Computed values

With PBEsol on HSE06 geometries, we obtain for the Sc_Hf-Cu_i associate in m-hafnium oxide (charge -1, spin 1/2, about C1 symmetry, nucleus: Hf with 7 O at 2.08 to 2.26 Å and 1 Cu at 2.68 Å, 2.68 Å from the atom with the most spin) (remark: hardly checked against measurements for such a metal; this charge is never the stable one; the orbital term is left out, and may be large; the isotropic part lacks core polarization) an A_iso(¹⁷⁷Hf) of -0.36 MHz and a dipolar ¹⁷⁷Hf hyperfine coupling constant T (A∥ = a_iso + 2T) of 3.27 MHz.